Simulation summary

amorphous InGaZnO4 generated with a cooling rate of 270 K/ps, Zn atom (neighbours O at 1.96, 2.03, 2.05 and 2.07 Å; H at 1.74 Å; nearest metal Zn at 2.74 Å; 1.74 Å from the defect) at interstitial H (charge 0; as H on metal; nearest metals Zn at 1.7 Å, In at 2.1 Å, Ga at 2.7 Å, Zn at 2.8 Å and Ga at 3.0 Å)
functional: HSE06 on r2SCAN geometries
remark: a learned potential made the glass; the structure isn't a minimum in HSE06; the isotropic part lacks core polarization; this form is never the stable one in HSE06
⁶⁷Zn isotropic hyperfine parameter A_iso: -26.3 MHz
smallest-magnitude principal value of the ⁶⁷Zn hyperfine tensor: -10.2 MHz
zinc-67 principal hyperfine parameter A of intermediate magnitude: -31.6 MHz
⁶⁷Zn hyperfine coupling A_zz (largest-magnitude principal value): -37.2 MHz